DFT results

O vacancy near the interface of m-HfO2(001) on a-SiO2, 2.2 Å into the amorphous SiO2 from interface 1, total charge 0, reaction: among the atoms of Si-Si + a free H atom, a step that breaks Si-Si and Si-O and forms Si-H by r²SCAN+rVV10 (remark: one path at one site in one model; a more direct path may be much lower; not checked against measurements) => reverse barrier 1.33 eV
GaN(10-10) with NH2 on every surface Ga and H on every surface N, one per atom, reaction N-H* + N-GaMe2* → (N)2GaMe* + CH4 (later ligand exchange; following N-H* + GaMe3 → N-GaMe2* + CH4; the grafted Ga is bonded to one N and one NH2 of the surface), 0.99 nm² simulation cell by ωB97M-V//r²SCAN+rVV10 (remark: r2SCAN+rVV10 missed its lab check on barriers; a lower path may exist; other bonds change too) => reverse barrier (from the adsorbed products) 1.35 eV
vacant O site near the boundary between non-crystalline HfO2 and non-crystalline In3GaZn2O8, 6.3 Å into the amorphous In3GaZn2O8 from interface 2, total charge +1, reaction: H in the O vacancy → the vacancy + H on a nearby anion by HISS (remark: one path at one site in one model; may include a change elsewhere in the stack; the products have a lower arrangement; not checked against measurements) => reverse barrier 1.37 eV, reaction energy (final less initial state) 0.37 eV
H-covered 4H-SiC(0001) with bilayer steps, reaction H* + H* → H2(g) (recombinative desorption) at two neighbouring atoms of a step's edge (C-H and C-H), 2.62 nm² cell by HSE06-D3(BJ)//r²SCAN+rVV10 (remark: r2SCAN+rVV10 missed its lab check on barriers; a higher saddle may lie on the way; a spin crossing wasn't calculated; its electronic state is in doubt; the saddle covers only part of the step) => reverse barrier (from the adsorbed products) 0.39 eV
oxygen vacancy close to the Si(001)–SiO2 interface in structural model 2, 5.0 Å into the amorphous SiO2 from interface 1, total charge +1, reaction: Si-H-Si → Si-Si + H on a nearby anion by HSE (remark: one path at one site in one model; the products have a lower arrangement; not checked against measurements) => reverse barrier 1.28 eV, reaction energy (final less initial state) 1.14 eV
hydroxylated α-cristobalite SiO2(101) with 4.9 single silanols per nm², reaction O-SiH2(NHtBu)* + NH3 → O-SiH2(NH2)* + tBuNH2 (co-reactant's ligand exchange; following O-H* + SiH2(NHtBu)2 → O-SiH2(NHtBu)* + tBuNH2; the grafted Si is bonded to one O of the surface), 1.63 nm² simulation cell by r²SCAN+rVV10 (remark: this method missed its lab check on barriers; a higher saddle may lie on the way; a lower path may exist; the by-product is still bonded) => reverse barrier (from the adsorbed products) 0.19 eV
Si(001)-(2×1):H surface with SB steps of the rebonded type, bare only at the reaction site, reaction PH2* + H* → PH* + H2(g) (elimination from an adsorbed fragment; the group's H leaves with the other site's H) at two neighbouring rebonded atoms at a step's foot (Si-PH2 and Si-H), 4.73 nm² simulation cell by RPBE//r²SCAN+rVV10 (remark: not checked against measurements; its electronic state is in doubt; the path's product lies well above the lowest; the saddle may be that of another motion) => reverse barrier (from the adsorbed products) 0.10 eV
silicon dangling bond back-bonded to one oxygen and two germanium atoms near the interface of HfO2/SiO2 on Si0.75Ge0.25(001) biaxially strained to match silicon, 0.4 Å into the Si0.75Ge0.25 from interface 4, the lower (001) face of Si0.75Ge0.25 against SiO2, total charge 0, reaction: among the atoms of Si-H + HCl, a step that breaks Si-H, O-H and Hf-Cl and forms Si-Cl and H-H by HISS (remark: one path at one site in one model; a more direct path may be much lower; the products have a lower arrangement; not checked against measurements) => reverse barrier 1.21 eV
near-interface Ge dangling bond with three Ge back-bonds at GeO2/Ge(001), 1.5 Å into the Ge from interface 2, total charge 0, reaction: Ge• + HF → Ge-F + H by HISS (remark: one path at one site in one model; the released atom ends up bonded, not free; more than one step, with one saddle converged; not checked against measurements) => reverse barrier 0.71 eV
near-interface Si dangling bond with three Si back-bonds at HfO2/Si(001), 0.7 Å into the Si from interface 2, the lower (001) face of Si against HfO2, total charge 0, reaction: Si-H → bare Si + H in a nearby bond by HSE (remark: one path at one site in one model; the atom ends bonded to another, not bare; the products have a lower arrangement; this method missed its lab check) => reverse barrier 0.54 eV, reaction energy (final less initial state) 1.35 eV
a Si dangling bond (backed by two C and one N) near the interface of nitrided SiO2 on 4H-SiC(11-20), 0.6 Å into the 4H-SiC from interface 2, total charge +1, reaction: Si-H → bare Si + H in a nearby bond by HISS (remark: one path at one site in one model; the bonds that change differ from those named; an end point may not be fully relaxed; the same calculation in HSE06 missed its lab check) => reverse barrier 0.33 eV
W(110) with 0.9×10¹⁴ Br/cm² on its terrace, etch step *WBr + *Br → WBr2(g) (the W is an adatom, and takes Br from the terrace), in-plane supercell area: 1.13 nm2 by rev-vdW-DF2//r²SCAN+rVV10 (remark: not checked against measurements; a higher saddle may lie on the way) => reverse barrier (from the adsorbed products) 0.47 eV
near-interface Si dangling bond with three Si back-bonds at Al2O3/Si(001), 0.9 Å into the Si from interface 1, the upper (001) face of Si against Al2O3, total charge 0, reaction: Si• + H2O → Si-OH + H by HSE (remark: one path at one site in one model; the bonds that change differ from those named; the released atom ends up bonded, not free; not checked against measurements) => reverse barrier 1.81 eV
an O vacancy near the interface of Al2O3 on As-terminated In0.5Ga0.5As(001), 5.2 Å into the amorphous Al2O3 from interface 1, the upper As-terminated (001) face of In0.5Ga0.5As against Al2O3, total charge +1, reaction: H in the O vacancy → the vacancy + H on a nearby anion by HSE (remark: one path at one site in one model; the products have a lower arrangement; not checked against measurements) => reverse barrier 0.21 eV, reaction energy (final less initial state) 2.94 eV
Nb(110) with 7.3×10¹⁴ F/cm² on its terrace, etch step *NbO + *F → NbOF(g) (the Nb is an adatom, and takes F from the terrace), in-plane supercell area: 1.23 nm2 by RPBE//r²SCAN+rVV10 (remark: not checked against measurements) => reverse barrier (from the adsorbed products) 0.41 eV
AlN(0001), with three F for every four top Al atoms, etch step *AlF + HF(g) → *AlF-F + H (on 1 N) (HF splitting its H-F bond), initial N–Al bond lengths of 1.91, 1.91, 1.91 and 1.91 Å for one N at the site, 1.00 nm² cell by RPBE//r²SCAN+rVV10 (remark: not checked against measurements; a higher saddle may lie on the way; the polar slab has an unscreened field; the saddle covers only a later part of the step; the saddle covers only part of the step) => reverse barrier 0.78 eV
amorphous InGaZnO4 with 6.9 OH per nm², reaction O-H* + O-Zr(NMe2)3* → (O)2Zr(NMe2)2* + HNMe2 (later ligand exchange; following O-H* + Zr(NMe2)4 → O-Zr(NMe2)3* + HNMe2; the grafted Zr is bonded to one O and one OH of the surface), 1.16 nm² cell by rev-vdW-DF2//r²SCAN+rVV10 (remark: r2SCAN+rVV10 missed its lab check on barriers; a lower path may exist; may be largely strain; one patch of a glass that a learned potential made; other bonds change too; the saddle may be that of another motion) => reverse barrier (from the adsorbed products) 0.72 eV, overall barrier (largest rise from any state to a later one, desorption included) 0.77 eV
α-AlF3(01-12) with one extra AlF3 formula unit, ligand transfer F* + AlCl(CH3)2 → CH3* + AlFCl(CH3), which hands CH3 to the added Al atom (originally bonded to 5 F; already with 2 CH3 in place of as many F), in-plane supercell area: 1.92 nm2 by RPBE//r²SCAN+rVV10 (remark: r2SCAN+rVV10 missed its lab check on barriers; a higher saddle may lie on the way; other bonds change too) => reverse barrier (from the adsorbed products) 1.45 eV, overall barrier (largest rise from any state to a later one, desorption included) 1.95 eV
H-terminated Ge(001)-(2×1) except at the reaction site, reaction Ge2H6(g) → GeH3* + GeH3* (dissociative adsorption) at the two atoms of one dimer (bare Ge and bare Ge), 2.56 nm² simulation cell by HSE06-D3(BJ)//r²SCAN+rVV10 (remark: r2SCAN+rVV10 missed its lab check on barriers; other bonds change too; the product isn't quite the equation's) => reverse barrier 1.05 eV
O vacancy near the interface of HfO2 on SiO2 on Si(001), 1.1 Å into the amorphous HfO2 from interface 2, the first interface of SiO2 with HfO2, total charge 0, reaction: the O vacancy + H2 → 2 H on its cations by HSE (remark: one path at one site in one model; the H2 is bound to the site; a doubtful saddle; no saddle lies above both ends; not checked against measurements) => reverse barrier 2.48 eV
N dangling bond (backed by two Si) near the interface of Si3N4 on the polar faces of GaN, 3.3 Å into the amorphous Si3N4 from interface 2, the N face, (000-1), of GaN against Si3N4, total charge 0, reaction: N-H → bare N + H on a nearby anion by HISS (remark: one path at one site in one model; not checked against measurements) => reverse barrier 0.53 eV
regular Si-O bonding site near the all-amorphous interface of La2O3 on SiO2, 2.7 Å into the amorphous SiO2 from interface 1, total charge 0, reaction: Si-O + a free H atom → Si• + H-O by LC-ωPBE (remark: one path at one site in one model; an end point may not be fully relaxed; may include a change elsewhere in the stack; more than one step, with one saddle converged; the path dips below its end; not checked against measurements) => reverse barrier 0.27 eV
(2×1)-reconstructed Si0.5Ge0.5(100) surface with each dimer atom terminated by one hydrogen atom, etch step (*Ge)Si(OH)3 + H2O(g) → *GeH + Si(OH)4(g) (H2O breaking the last Si-Ge back bond; once the site has reacted with 2 H2O), at the Si atom initially coordinated to three O at 1.63, 1.64 and 1.64 Å and one Ge at 2.39 Å, breaking the 2.39 Å bond, 1.22 nm² supercell by RPBE//r²SCAN+rVV10 (remark: r2SCAN+rVV10 missed its lab check on barriers; may include the relief of strain in an etched pit; one random arrangement of the alloy) => reverse barrier (from the adsorbed products) 2.12 eV
a Si dangling bond (backed by two Si and one Ge) near the interface of nitrided SiO2 on Si0.75Ge0.25(110) strained to Si, 0.6 Å into the Si0.75Ge0.25 from interface 1, total charge 0, reaction: Si• + H2 → Si-H + H by LC-ωPBE (remark: one path at one site in one model; the released atom ends up bonded, not free; an end point may not be fully relaxed; more than one step, with one saddle converged; the path dips below its end; the same calculation in HSE06 missed its lab check) => reverse barrier 0.57 eV